Crystal & Space group & Functional & Result \\
\hline
VFePdPt & I-4m2 & DFT (r2SCAN) & magnetic moment on the vanadium atom -1.89 μ_B; magnetic moment on the iron atom 3.11 μ_B; magnetic moment on the palladium atom 0.14 μ_B; magnetic moment on the platinum atom 0.23 μ_B \\
Fr2CuCrSe4 & Fddd & r2SCAN+rVV10 & spontaneous magnetization 0.045 T; spin polarization at the Fermi level 94 % \\